formula  case  theory  remark  nuclear quadrupole coupling constant C_Q of ¹⁷O [MHz]  EFG tensor asymmetry
amorphous InGaZnO4 of low density (5.24 g/cm³)  O atom (bonded to 1 In, 1 Ga and 1 Zn; 2.85 Å from the defect) at interstitial H (charge +1; as a hydroxyl; nearest metals Zn at 2.6 Å, In at 2.6 Å, In at 2.7 Å, Zn at 2.9 Å and Zn at 3.1 Å)  r2SCAN meta-GGA  such values missed their lab check; a learned potential made the glass  5.03  0.31